optB86b-vdW predicts that the neutral cadmium self-interstitial (Cd_i) in MgCd2ZnSe4 [#111] (32-atom cell, from the pure elements) (remark: doubtful: it includes the strain energy of another functional's geometry) has an E_form of 2.14 eV.